GGA-PBEsol run on trigonal Ga1 In1 N2 (space group P3m1), O_N (next to 1 Ga and 3 In), at a (0001) biaxial strain of +1% (ordered structure's axes), site fraction 1/18 finished: unit-cell parameter a = 3.388 Å, unit cell dimension c = 5.482 Å, doped-site bond distance d_avg, averaged over the 4 nearest neighbours = 2.126 Å, change in cell volume per atom = 0.469 %
r²SCAN run on O3-type NaCrS2 (11-20), 5.3 Å thick film finished: CBM depth below vacuum = 3.94 eV